DFT results

According to r2SCAN+rVV10, HfO2:(Ca,Nb) in the polar Pca2₁ phase, on 6.25% and 12.5% of cation sites respectively (zero pressure, single Hf26Nb4Ca2O64 SQS realization, uniform (no nucleation or domain walls) switching via Pbcm with through-plane O displacement past the cations) (remark: this method missed its lab check; real films switch at far lower fields) has an intrinsic coercive field from max. dE/dP along the path, forward switching of 16.8 MV/cm and a backward intrinsic coercive field (maximum-slope estimate from the switching path) of 19.7 MV/cm.
At the DFT (r2SCAN) level, HfO2:Sn (Pca2₁, Sn on 6.25% of cation sites) ((001)-oriented film at -2% epitaxial strain, biaxial, one Hf30Sn2O64 special quasirandom structure, uniform switching in which polar layers become spacers and vice versa) (remark: the same calculation in r2SCAN+rVV10 missed its lab check; real films switch at far lower fields) shows an intrinsic coercive field from max. dE/dP along the path, forward switching of 20.2 MV/cm and a backward intrinsic coercive field (maximum-slope estimate from the switching path) of 20.1 MV/cm.
At the DFT (PBEsol) level, HfO2:(Y,V) in the polar Pca2₁ phase, on 6.25% and 6.25% of cation sites respectively (zero pressure, single Hf28Y2V2O64 SQS realization, uniform (no nucleation or domain walls) switching via Pbcm with through-plane O displacement past the cations) (remark: the same calculation in r2SCAN+rVV10 missed its lab check; real films switch at far lower fields) shows an intrinsic coercive field from max. dE/dP along the path, forward switching of 15.4 MV/cm and a backward intrinsic coercive field (maximum-slope estimate from the switching path) of 13.6 MV/cm.
At the DFT (LDA) level, Lu-doped wurtzite GaN with Lu on 33.3% of cation sites ((0001) film, +3% biaxial strain, Ga32Lu16N48 SQS cell, homogeneous polarization switching via the h-BN-like structure) (remark: the same calculation in r2SCAN+rVV10 missed its lab check; real films switch at far lower fields) shows an intrinsic coercive field from max. dE/dP along the path, forward switching of 18.8 MV/cm and a backward intrinsic coercive field (maximum-slope estimate from the switching path) of 18.7 MV/cm.
At the r2SCAN+rVV10 level, polar orthorhombic (Pca21) HfO2 with Ho on 6.25% of the cation sites and compensating vacancies on 1.56% of the O sites (zero external stress, single Hf30Ho2O63 SQS cell, concerted ferroelectric switching via tetragonal geometry) (remark: this method missed its lab check; the tetragonal structure is distorted; real films switch at far lower fields) shows an intrinsic coercive field from max. dE/dP along the path, forward switching of 16.6 MV/cm and a backward intrinsic coercive field (maximum-slope estimate from the switching path) of 12.9 MV/cm.
At the DFT (PBEsol) level, HfO2:(Al,Mo) in the polar Pca2₁ phase, on 6.25% and 3.12% of cation sites respectively (unstressed, a single quasi-random Hf29Al2MoO64 supercell, uniform P reversal in which polar and spacer layers trade places) (remark: the same calculation in r2SCAN+rVV10 missed its lab check; real films switch at far lower fields) shows an intrinsic coercive field from max. dE/dP along the path, forward switching of 9.8 MV/cm and a backward intrinsic coercive field (maximum-slope estimate from the switching path) of 10.5 MV/cm.
According to r2SCAN+rVV10, polar orthorhombic (Pca21) HfO2 with In on 6.25% of the cation sites and compensating vacancies on 1.56% of the O sites ((111)-oriented film at -2% epitaxial strain, biaxial, one Hf30In2O63 special quasirandom structure, uniform switching in which polar layers become spacers and vice versa) (remark: this method missed its lab check; real films switch at far lower fields) has an intrinsic coercive field from max. dE/dP along the path, forward switching of 11.6 MV/cm and a backward intrinsic coercive field (maximum-slope estimate from the switching path) of 9.7 MV/cm.
At the DFT (PBEsol) level, HfO2:(Al,W) in the polar Pca2₁ phase, on 12.5% and 6.25% of cation sites respectively (zero external stress, single Hf26Al4W2O64 SQS cell, concerted ferroelectric switching via tetragonal geometry) (remark: the same calculation in r2SCAN+rVV10 missed its lab check; probably an upper bound; the tetragonal structure is distorted; real films switch at far lower fields) shows an intrinsic coercive field from max. dE/dP along the path, forward switching of 14.5 MV/cm and a backward intrinsic coercive field (maximum-slope estimate from the switching path) of 22.2 MV/cm.
According to DFT (PBEsol), AlN (wurtzite, overall cation-site occupancy: Mg 12.5%, Zr 12.5%, adjacent basal planes filled with dopants in turn) (σ = 0, Al36Mg6Zr6N48 cell, uniform +P → layered hexagonal → −P switching) (remark: the same calculation in r2SCAN+rVV10 missed its lab check; real films switch at far lower fields) has an intrinsic coercive field from max. dE/dP along the path, forward switching of 21.7 MV/cm and a backward intrinsic coercive field (maximum-slope estimate from the switching path) of 21.7 MV/cm.
According to DFT (PBEsol), polar orthorhombic (Pca21) HfO2 with La on 6.25% of the cation sites and compensating vacancies on 1.56% of the O sites ((001) epitaxial film, biaxial strain of -2%, alloy modelled by one Hf30La2O63 SQS, spatially uniform switching by oxygen transit through the metal planes, via Pbcm) (remark: the same calculation in r2SCAN+rVV10 missed its lab check; real films switch at far lower fields) has an intrinsic coercive field from max. dE/dP along the path, forward switching of 18.7 MV/cm and a backward intrinsic coercive field (maximum-slope estimate from the switching path) of 17.6 MV/cm.
At the DFT (LDA) level, polar orthorhombic (Pca21) Hf0.25Zr0.75O2 with La on 6.25% of the cation sites and compensating vacancies on 1.56% of the O sites (unstressed, a single quasi-random Zr23Hf7La2O63 supercell, uniform P reversal in which polar and spacer layers trade places) (remark: the same calculation in r2SCAN+rVV10 missed its lab check; real films switch at far lower fields) shows an intrinsic coercive field from max. dE/dP along the path, forward switching of 8.4 MV/cm and a backward intrinsic coercive field (maximum-slope estimate from the switching path) of 3.4 MV/cm.
According to DFT (r2SCAN), wurtzite AlN with 8.33% Mg and 8.33% Hf on the cation sublattice ((0001) film, +1% biaxial strain, Al40Mg4Hf4N48 SQS cell, homogeneous polarization switching via the h-BN-like structure) (remark: the same calculation in r2SCAN+rVV10 missed its lab check; real films switch at far lower fields) has an intrinsic coercive field from max. dE/dP along the path, forward switching of 25.6 MV/cm and a backward intrinsic coercive field (maximum-slope estimate from the switching path) of 25.0 MV/cm.
At the DFT (r2SCAN) level, wurtzite AlN with 16.7% Mg and 16.7% Zr on the cation sublattice ((0001) film, -2% biaxial strain, Al32Mg8Zr8N48 SQS cell, homogeneous polarization switching via the h-BN-like structure) (remark: the same calculation in r2SCAN+rVV10 missed its lab check; real films switch at far lower fields) shows an intrinsic coercive field from max. dE/dP along the path, forward switching of 32.9 MV/cm and a backward intrinsic coercive field (maximum-slope estimate from the switching path) of 32.3 MV/cm.
According to DFT (r2SCAN), Hf0.5Zr0.5O2:(La,Ta) in the polar Pca2₁ phase, on 6.25% and 6.25% of cation sites respectively ((001) thin film, in-plane biaxial strain -2%, one Hf14Zr14La2Ta2O64 quasirandom supercell, homogeneous ferroelectric switching with the path passing through the tetragonal polymorph) (remark: the same calculation in r2SCAN+rVV10 missed its lab check; real films switch at far lower fields) has an intrinsic coercive field from max. dE/dP along the path, forward switching of 10.1 MV/cm and a backward intrinsic coercive field (maximum-slope estimate from the switching path) of 11.4 MV/cm.
At the DFT (PBEsol) level, polar orthorhombic (Pca21) HfO2 with Gd on 12.5% of the cation sites and compensating vacancies on 3.12% of the O sites ((001) epitaxial film, biaxial strain of -2%, alloy modelled by one Hf28Gd4O62 SQS, spatially uniform switching by oxygen transit through the metal planes, via Pbcm) (remark: the same calculation in r2SCAN+rVV10 missed its lab check; real films switch at far lower fields) shows an intrinsic coercive field from max. dE/dP along the path, forward switching of 21.7 MV/cm and a backward intrinsic coercive field (maximum-slope estimate from the switching path) of 16.4 MV/cm.
According to DFT (r2SCAN), Hf0.5Zr0.5O2:Ti (Pca2₁, Ti on 12.5% of cation sites) ((001) thin film, in-plane biaxial strain -2%, one Hf14Zr14Ti4O64 quasirandom supercell, homogeneous ferroelectric switching with the path passing through the tetragonal polymorph) (remark: the same calculation in r2SCAN+rVV10 missed its lab check; real films switch at far lower fields) has an intrinsic coercive field from max. dE/dP along the path, forward switching of 15.4 MV/cm and a backward intrinsic coercive field (maximum-slope estimate from the switching path) of 15.2 MV/cm.